In the lab, unstrained SnO2 (P42/mnm) shows a static permittivity of 9 (ceramic).
Task: estimate the r2SCAN result for anatase-type SnO2 in I4_1/amd (+2.4% isotropic strain within the (001) plane).
Answer: static εr 9.5

Q: What does PBE give for SnTiBa2O6 in Fm-3m (+1.5% isotropic strain within the (110) plane)?
A: The static εr is 46.6.

In experiments on NbLiO3 (R3c), the static permittivity is 28 (single crystal, 298 K, component along modulating field).
Task: estimate the PBEsol result for ilmenite NbLiO3.
Answer: static εr 21.7

Q: What does PBEsol give for YCaNa3Se4 in P-43m?
A: The static εr is 7.6.

As measured, unstrained SrSnO3 (Pnma) has a static permittivity of 12 (ceramic).
Task: estimate the PBEsol result for SrSnO3 in Imma (-4.5% biaxial strain in the (001) plane, other dimensions held).
Answer: static εr 14.3

Q: What does r²SCAN+D3(BJ)-ATM give for Ti2AlCuO6 in R3 (remark: doubtful)?
A: The static εr is 25.8.

Task: estimate the PBE+D3(BJ) result for tetragonal BiOCl (uniaxially strained by +2% along [001], zero transverse strain).
Answer: static εr 42.6

Task: estimate the PBE result for ordered Cd0.25Zn0.75S0.5Se0.5 in P3m1 (under 4 GPa pressure) (remark: doubtful).
Answer: static εr 9.8